DFT results

At the PBEsol (partly with r²SCAN force constants) + T-matrix and Boltzmann transport level, Ge on Si's site in diamond cubic Si (space group Fd-3m) (neutral, 1e20 defects/cm³) (remark: the same calculation in r2SCAN missed its lab check) shows an average inverse relaxation time for phonon-defect scattering at 1 THz of 0.093 ns⁻¹, an average inverse relaxation time for phonon-defect scattering at 1.5 THz of 0.61 ns⁻¹, an average inverse relaxation time for phonon-defect scattering at 2 THz of 3.1 ns⁻¹, an average inverse relaxation time for phonon-defect scattering at 3 THz of 110 ns⁻¹, an average inverse relaxation time for phonon-defect scattering at 4 THz of 54 ns⁻¹ and an average inverse relaxation time for phonon-defect scattering at 6 THz of 38 ns⁻¹.

According to r²SCAN + T-matrix and Boltzmann transport, a Rh substitutional on C (RhC) in 3C-SiC (+1 charge state, 1 × 10²⁰ defects per cm³, excluding phonon scattering by free carriers) (remark: this method missed its lab check on dopants that give free carriers; the defect's scattering is probably a little low) has an average inverse relaxation time for phonon-defect scattering at 2 THz of 2.3 ns⁻¹, an average inverse relaxation time for phonon-defect scattering at 3 THz of 670 ns⁻¹, an average inverse relaxation time for phonon-defect scattering at 4 THz of 40 ns⁻¹, an average inverse relaxation time for phonon-defect scattering at 6 THz of 34 ns⁻¹, an average inverse relaxation time for phonon-defect scattering at 8 THz of 97 ns⁻¹ and an average inverse relaxation time for phonon-defect scattering at 12 THz of 110 ns⁻¹.

At the HSE06 (partly with r²SCAN force constants) + T-matrix and Boltzmann transport level, a Fe substitutional on Ga (FeGa) in beta-Ga₂O₃ (space group C2/m) (defect density 1e20 cm⁻³, oct. Ga site, charge state 0, 2S = 5) (remark: the same calculation in r2SCAN missed its lab check; leaves out scattering by the defect's spin or reorientation; the change in the bonds probably reaches beyond the atoms calculated; the longest shear waves are probably too slow) shows an average inverse relaxation time for phonon-defect scattering at 1 THz of 0.013 ns⁻¹.

According to r²SCAN + T-matrix and Boltzmann transport, a F substitutional on N (FN) in In1 N1 (+2 charge state, 1 × 10²⁰ defects per cm³, excluding phonon scattering by free carriers) (remark: this method missed its lab check on dopants that give free carriers; the defect's scattering is probably a little low) has an average inverse relaxation time for phonon-defect scattering at 0.5 THz of 0.015 ns⁻¹, an average inverse relaxation time for phonon-defect scattering at 1 THz of 0.31 ns⁻¹, an average inverse relaxation time for phonon-defect scattering at 1.5 THz of 2.5 ns⁻¹, an average inverse relaxation time for phonon-defect scattering at 2 THz of 23 ns⁻¹, an average inverse relaxation time for phonon-defect scattering at 3 THz of 56 ns⁻¹ and an average inverse relaxation time for phonon-defect scattering at 4 THz of 43 ns⁻¹.

At the HSE06 (partly with r²SCAN force constants) + T-matrix and Boltzmann transport level, a Cu substitutional on Al (CuAl) in Al1 Sb1 (-2 charge state, 1 × 10²⁰ defects per cm³, excluding phonon scattering by free carriers) (remark: the same calculation in r2SCAN missed its lab check on dopants that give free carriers; the defect's scattering is probably a little low) shows an average inverse relaxation time for phonon-defect scattering at 0.5 THz of 0.025 ns⁻¹, an average inverse relaxation time for phonon-defect scattering at 1 THz of 0.66 ns⁻¹, an average inverse relaxation time for phonon-defect scattering at 1.5 THz of 17 ns⁻¹, an average inverse relaxation time for phonon-defect scattering at 2 THz of 53 ns⁻¹ and an average inverse relaxation time for phonon-defect scattering at 3 THz of 40 ns⁻¹.

According to r²SCAN + T-matrix and Boltzmann transport, Cd on C's site in C (space group Fd-3m) (charge -2, no free-carrier scattering, 1e20 defects/cm³) (remark: this method missed its lab check on dopants that give free carriers) has an average inverse relaxation time for phonon-defect scattering at 4 THz of 11 ns⁻¹, an average inverse relaxation time for phonon-defect scattering at 6 THz of 1300 ns⁻¹, an average inverse relaxation time for phonon-defect scattering at 8 THz of 93 ns⁻¹, an average inverse relaxation time for phonon-defect scattering at 12 THz of 61 ns⁻¹, an average inverse relaxation time for phonon-defect scattering at 16 THz of 120 ns⁻¹ and an average inverse relaxation time for phonon-defect scattering at 24 THz of 120 ns⁻¹.

According to PBEsol (partly with r²SCAN force constants) + T-matrix and Boltzmann transport, substitutional Cr (CrGe) in Ge (q = -1, S = 3/2, without phonon–carrier scattering, n_def = 1×10²⁰ cm⁻³) (remark: the same calculation in r2SCAN missed its lab check on dopants that give free carriers; leaves out scattering by the defect's spin or reorientation; from a small supercell, whose images affect the defect strongly; the host's gap nearly or wholly closes in this functional) has an average inverse relaxation time for phonon-defect scattering at 0.5 THz of 1.5 ns⁻¹, an average inverse relaxation time for phonon-defect scattering at 1 THz of 330 ns⁻¹, an average inverse relaxation time for phonon-defect scattering at 1.5 THz of 53 ns⁻¹, an average inverse relaxation time for phonon-defect scattering at 2 THz of 88 ns⁻¹, an average inverse relaxation time for phonon-defect scattering at 3 THz of 69 ns⁻¹ and an average inverse relaxation time for phonon-defect scattering at 4 THz of 6.2 ns⁻¹.

According to PBEsol (partly with r²SCAN force constants) + T-matrix and Boltzmann transport, F on O's site in alpha-Al2O3 (space group R-3c) (charge +1, no free-carrier scattering, 1e20 defects/cm³) (remark: the same calculation in r2SCAN missed its lab check on dopants that give free carriers; the defect's scattering is probably a little low) has an average inverse relaxation time for phonon-defect scattering at 2 THz of 0.16 ns⁻¹, an average inverse relaxation time for phonon-defect scattering at 3 THz of 0.89 ns⁻¹, an average inverse relaxation time for phonon-defect scattering at 4 THz of 3.1 ns⁻¹, an average inverse relaxation time for phonon-defect scattering at 6 THz of 23 ns⁻¹, an average inverse relaxation time for phonon-defect scattering at 8 THz of 50 ns⁻¹ and an average inverse relaxation time for phonon-defect scattering at 12 THz of 80 ns⁻¹.

According to r²SCAN + T-matrix and Boltzmann transport, Ba on Ga's site in zinc-blende GaAs (space group F-43m) (charge -1, Ba relaxed off the site, no free-carrier scattering, 1e20 defects/cm³) (remark: this method missed its lab check on dopants that give free carriers; the defect's scattering is probably a little low; rough, as an atom is too loosely held to be harmonic) has an average inverse relaxation time for phonon-defect scattering at 0.5 THz of 3.7 ns⁻¹, an average inverse relaxation time for phonon-defect scattering at 1 THz of 12 ns⁻¹, an average inverse relaxation time for phonon-defect scattering at 1.5 THz of 110 ns⁻¹, an average inverse relaxation time for phonon-defect scattering at 2 THz of 100 ns⁻¹, an average inverse relaxation time for phonon-defect scattering at 3 THz of 74 ns⁻¹ and an average inverse relaxation time for phonon-defect scattering at 4 THz of 28 ns⁻¹.

According to HSE06 (partly with r²SCAN force constants) + T-matrix and Boltzmann transport, a Mg substitutional on B (MgB) in cubic BAs (space group F4̄3m) (-1 charge state, 1 × 10²⁰ defects per cm³, excluding phonon scattering by free carriers) (remark: the same calculation in r2SCAN missed its lab check on dopants that give free carriers) has an average inverse relaxation time for phonon-defect scattering at 1.5 THz of 0.66 ns⁻¹, an average inverse relaxation time for phonon-defect scattering at 2 THz of 2.6 ns⁻¹, an average inverse relaxation time for phonon-defect scattering at 3 THz of 120 ns⁻¹, an average inverse relaxation time for phonon-defect scattering at 4 THz of 110 ns⁻¹, an average inverse relaxation time for phonon-defect scattering at 6 THz of 83 ns⁻¹ and an average inverse relaxation time for phonon-defect scattering at 8 THz of 60 ns⁻¹.

According to r²SCAN + T-matrix and Boltzmann transport, a Cd substitutional on Al (CdAl) in Al1 N1 (-1 charge state, 1 × 10²⁰ defects per cm³, excluding phonon scattering by free carriers) (remark: this method missed its lab check on dopants that give free carriers; the defect's scattering is probably a little low) has an average inverse relaxation time for phonon-defect scattering at 2 THz of 3.3 ns⁻¹, an average inverse relaxation time for phonon-defect scattering at 3 THz of 160 ns⁻¹, an average inverse relaxation time for phonon-defect scattering at 4 THz of 250 ns⁻¹, an average inverse relaxation time for phonon-defect scattering at 6 THz of 62 ns⁻¹, an average inverse relaxation time for phonon-defect scattering at 8 THz of 84 ns⁻¹ and an average inverse relaxation time for phonon-defect scattering at 12 THz of 100 ns⁻¹.

According to PBEsol (partly with r²SCAN force constants) + T-matrix and Boltzmann transport, a Re substitutional on Ge (ReGe) in zinc-blende GeSi (ordered structure, -1 charge state, defect concentration 1×10²⁰ cm⁻³, electron-phonon scattering neglected) (remark: the same calculation in r2SCAN missed its lab check on dopants that give free carriers; the real, disordered material conducts heat much less well) has an average inverse relaxation time for phonon-defect scattering at 0.5 THz of 0.043 ns⁻¹, an average inverse relaxation time for phonon-defect scattering at 1 THz of 0.83 ns⁻¹, an average inverse relaxation time for phonon-defect scattering at 1.5 THz of 7.6 ns⁻¹, an average inverse relaxation time for phonon-defect scattering at 2 THz of 110 ns⁻¹, an average inverse relaxation time for phonon-defect scattering at 3 THz of 64 ns⁻¹ and an average inverse relaxation time for phonon-defect scattering at 4 THz of 48 ns⁻¹.

According to r²SCAN + T-matrix and Boltzmann transport, oxygen vacancies in Ga1 In1 O4 Zn1 (space group R3m) (ordered configuration, O site (1 Zn, 3 In neighbors), charge state q = 0, n_def = 1 × 10²⁰ cm⁻³) (remark: this method missed its lab check; the real, disordered material conducts heat much less well; a lower structure may have been missed; this charge state may not be the stable one) has an average inverse relaxation time for phonon-defect scattering at 0.5 THz of 0.12 ns⁻¹, an average inverse relaxation time for phonon-defect scattering at 1 THz of 3.0 ns⁻¹, an average inverse relaxation time for phonon-defect scattering at 1.5 THz of 130 ns⁻¹, an average inverse relaxation time for phonon-defect scattering at 2 THz of 71 ns⁻¹, an average inverse relaxation time for phonon-defect scattering at 3 THz of 51 ns⁻¹ and an average inverse relaxation time for phonon-defect scattering at 4 THz of 62 ns⁻¹.

According to HSE06 (partly with r²SCAN force constants) + T-matrix and Boltzmann transport, a Hf substitutional on Al (HfAl) in Al1 As1 (+1 charge state, 1 × 10²⁰ defects per cm³, excluding phonon scattering by free carriers) (remark: the same calculation in r2SCAN missed its lab check on dopants that give free carriers; the defect's scattering is probably a little low) has an average inverse relaxation time for phonon-defect scattering at 0.5 THz of 0.11 ns⁻¹, an average inverse relaxation time for phonon-defect scattering at 1 THz of 2.8 ns⁻¹, an average inverse relaxation time for phonon-defect scattering at 1.5 THz of 65 ns⁻¹, an average inverse relaxation time for phonon-defect scattering at 2 THz of 180 ns⁻¹, an average inverse relaxation time for phonon-defect scattering at 3 THz of 73 ns⁻¹ and an average inverse relaxation time for phonon-defect scattering at 4 THz of 62 ns⁻¹.

According to r²SCAN + T-matrix and Boltzmann transport, a P substitutional on Si (PSi) in β-Si₃N₄ (q = -1, P relaxed off-site to a vacancy–interstitial-like geometry, no electron–phonon scattering, defect density 1e20 cm⁻³) (remark: this method missed its lab check on dopants that give free carriers; the defect's scattering is probably a little low; this method makes the pure crystal's conductivity far too high) has an average inverse relaxation time for phonon-defect scattering at 2 THz of 0.55 ns⁻¹, an average inverse relaxation time for phonon-defect scattering at 3 THz of 6.8 ns⁻¹, an average inverse relaxation time for phonon-defect scattering at 4 THz of 9.5 ns⁻¹, an average inverse relaxation time for phonon-defect scattering at 6 THz of 120 ns⁻¹, an average inverse relaxation time for phonon-defect scattering at 8 THz of 140 ns⁻¹ and an average inverse relaxation time for phonon-defect scattering at 12 THz of 130 ns⁻¹.

At the r²SCAN + T-matrix and Boltzmann transport level, a Cu interstitial defect (Cuᵢ) in O1 Zn1 (+1 charge state, 1 × 10²⁰ defects per cm³, excluding phonon scattering by free carriers) (remark: this method missed its lab check on dopants that give free carriers; the defect's scattering is probably a little low; the longest shear waves are probably too slow) shows an average inverse relaxation time for phonon-defect scattering at 0.5 THz of 0.063 ns⁻¹ and an average inverse relaxation time for phonon-defect scattering at 1 THz of 1.0 ns⁻¹.

According to PBEsol (partly with r²SCAN force constants) + T-matrix and Boltzmann transport, an O interstitial defect (Oᵢ) in Ga1 N1 (-2 charge state, 1 × 10²⁰ defects per cm³, excluding phonon scattering by free carriers) (remark: the same calculation in r2SCAN missed its lab check on dopants that give free carriers; the defect's scattering is probably a little low) has an average inverse relaxation time for phonon-defect scattering at 1 THz of 0.29 ns⁻¹, an average inverse relaxation time for phonon-defect scattering at 1.5 THz of 1.6 ns⁻¹, an average inverse relaxation time for phonon-defect scattering at 2 THz of 5.9 ns⁻¹, an average inverse relaxation time for phonon-defect scattering at 3 THz of 64 ns⁻¹, an average inverse relaxation time for phonon-defect scattering at 4 THz of 87 ns⁻¹ and an average inverse relaxation time for phonon-defect scattering at 6 THz of 75 ns⁻¹.

At the r²SCAN + T-matrix and Boltzmann transport level, W on In's site in zinc-blende InP (space group F-43m) (charge +1, 2 unpaired electrons, no free-carrier scattering, 1e20 defects/cm³) (remark: this method missed its lab check on dopants that give free carriers; the defect's scattering is probably a little low; leaves out scattering by the defect's spin or reorientation) shows an average inverse relaxation time for phonon-defect scattering at 0.5 THz of 0.024 ns⁻¹, an average inverse relaxation time for phonon-defect scattering at 1 THz of 0.52 ns⁻¹, an average inverse relaxation time for phonon-defect scattering at 1.5 THz of 6.0 ns⁻¹, an average inverse relaxation time for phonon-defect scattering at 2 THz of 25 ns⁻¹ and an average inverse relaxation time for phonon-defect scattering at 3 THz of 17 ns⁻¹.

According to PBEsol (partly with r²SCAN force constants) + T-matrix and Boltzmann transport, a Nb substitutional on Hf (NbHf) in baddeleyite-type HfO₂ (+1 charge state, 1 × 10²⁰ defects per cm³, excluding phonon scattering by free carriers) (remark: the same calculation in r2SCAN missed its lab check on dopants that give free carriers; the defect's scattering is probably a little low; the host's anharmonic force constants fit less well than usual) has an average inverse relaxation time for phonon-defect scattering at 1.5 THz of 0.53 ns⁻¹, an average inverse relaxation time for phonon-defect scattering at 2 THz of 1.7 ns⁻¹, an average inverse relaxation time for phonon-defect scattering at 3 THz of 8.4 ns⁻¹, an average inverse relaxation time for phonon-defect scattering at 4 THz of 24 ns⁻¹, an average inverse relaxation time for phonon-defect scattering at 6 THz of 49 ns⁻¹ and an average inverse relaxation time for phonon-defect scattering at 8 THz of 76 ns⁻¹.

At the HSE06 (partly with r²SCAN force constants) + T-matrix and Boltzmann transport level, an Al substitutional on B (AlB) in zinc-blende BN (neutral charge state, defect density 1×10²⁰ cm⁻³) (remark: the same calculation in r2SCAN missed its lab check) shows an average inverse relaxation time for phonon-defect scattering at 3 THz of 0.097 ns⁻¹, an average inverse relaxation time for phonon-defect scattering at 4 THz of 0.34 ns⁻¹, an average inverse relaxation time for phonon-defect scattering at 6 THz of 2.6 ns⁻¹, an average inverse relaxation time for phonon-defect scattering at 8 THz of 17 ns⁻¹, an average inverse relaxation time for phonon-defect scattering at 12 THz of 240 ns⁻¹ and an average inverse relaxation time for phonon-defect scattering at 16 THz of 100 ns⁻¹.

At the PBEsol (partly with r²SCAN force constants) + T-matrix and Boltzmann transport level, a Rh substitutional on In (RhIn) in bixbyite In₂O₃ (In site with S₆ symmetry, neutral charge state, defect concentration 1 × 10²⁰ cm⁻³) (remark: the same calculation in r2SCAN missed its lab check) shows an average inverse relaxation time for phonon-defect scattering at 0.5 THz of 0.012 ns⁻¹, an average inverse relaxation time for phonon-defect scattering at 1 THz of 0.15 ns⁻¹, an average inverse relaxation time for phonon-defect scattering at 1.5 THz of 0.68 ns⁻¹, an average inverse relaxation time for phonon-defect scattering at 2 THz of 2.2 ns⁻¹, an average inverse relaxation time for phonon-defect scattering at 3 THz of 23 ns⁻¹ and an average inverse relaxation time for phonon-defect scattering at 4 THz of 34 ns⁻¹.

At the PBEsol (partly with r²SCAN force constants) + T-matrix and Boltzmann transport level, a Cl substitutional on P (ClP) in zinc-blende BP (space group F4̄3m) (+2 charge state, 1 × 10²⁰ defects per cm³, excluding phonon scattering by free carriers) (remark: the same calculation in r2SCAN missed its lab check on dopants that give free carriers; from a small supercell, whose images affect the defect strongly) shows an average inverse relaxation time for phonon-defect scattering at 1.5 THz of 0.29 ns⁻¹, an average inverse relaxation time for phonon-defect scattering at 2 THz of 1.0 ns⁻¹, an average inverse relaxation time for phonon-defect scattering at 3 THz of 8.5 ns⁻¹, an average inverse relaxation time for phonon-defect scattering at 4 THz of 160 ns⁻¹, an average inverse relaxation time for phonon-defect scattering at 6 THz of 71 ns⁻¹ and an average inverse relaxation time for phonon-defect scattering at 8 THz of 86 ns⁻¹.

At the HSE06 (partly with r²SCAN force constants) + T-matrix and Boltzmann transport level, indium vacancies in As1 In1 (-3 charge state, 1 × 10²⁰ defects per cm³, excluding phonon scattering by free carriers) (remark: the same calculation in r2SCAN missed its lab check on dopants that give free carriers; the defect's scattering is probably a little low; from a small supercell, whose images affect the defect strongly; a lower structure may have been missed; this charge state may not be the stable one) shows an average inverse relaxation time for phonon-defect scattering at 0.5 THz of 0.63 ns⁻¹, an average inverse relaxation time for phonon-defect scattering at 1 THz of 21 ns⁻¹, an average inverse relaxation time for phonon-defect scattering at 1.5 THz of 77 ns⁻¹ and an average inverse relaxation time for phonon-defect scattering at 2 THz of 100 ns⁻¹.